Simulation summary

[r²SCAN ΔSCF on r²SCAN+rVV10 geometries] hydroxylated wurtzite ZnO(0001), with 5.6 bridging OH per nm², surface Zn atom (bonded to 5 O, and to Cl of the adsorbate; 0.9 Å below the adsorbate-free surface's top heavy atom) beside intact adsorbed AlCl3, coverage 0.92 per nm² (remark: its lab check passed, but had no case like this; the slab has an unscreened polarization field; partly dissociated, with a bond stretched by over 18%; at best metastable, as a reacted form is lower; a bond of the surface opens): final-state contribution to the Zn 2p3/2 core-level shift relative to the substrate peak = 0.42 eV